1. Ba4GaTaO8 in Cmmm, no. 65: DFT (r2SCAN) median optical transition energy 8.989 eV
2. epsilon-Bi2O3 in Pccn, +2% uniaxial strain along [100]: TM median optical transition energy 5.758 eV
3. YSbCu2Te4 in P2/m: DFT (PBEsol) median optical transition energy 2.662 eV
4. InAl2GaAs2Bi2 in Cm, no. 8, cell parameters taken from InAl2GaAs2Sb2: DFT (r2SCAN) median optical transition energy 3.518 eV
5. PbHgSe2 in Pmc2_1, no. 26: HSE06+BSE median optical transition energy 3.694 eV
6. BaPbCu2Se2F2 in P4mm: WC median optical transition energy 4.036 eV
7. Y5AgSe8 in I-4, +1.12% shear strain between [001] and [100]: DFT (PBEsol) median optical transition energy 3.980 eV, elastic strain energy 0.261 meV per atom, shear stress component 0.334 GPa
8. AgH4WNO4 in I-4, no. 82: r²SCAN+D3(BJ) median optical transition energy 8.864 eV
9. Cs2Cu2SnTe4 in C222, no. 21: DFT (r2SCAN) median optical transition energy 3.208 eV
10. Cd5BeSSe5 in P3m1, no. 156: DFT (r2SCAN) median optical transition energy 5.602 eV
11. Cu2InAlSe4 in Fmm2, no. 42: SCAN median optical transition energy 4.494 eV
12. cubic perovskite PbHfO3: DFT (r2SCAN) median optical transition energy 6.643 eV
13. beta-SnS, +0.8% [010] uniaxial strain: SCAN median optical transition energy 2.804 eV
14. SiH4 in I-43m: r²SCAN+D3(BJ) median optical transition energy 8.832 eV
15. CaLa2ZrO6 in R-3: DFT (r2SCAN) median optical transition energy 8.686 eV
16. CsKCa2Sb2 in P4mm, no. 99, cell parameters taken from CsKCa2Bi2: TPSS median optical transition energy 3.369 eV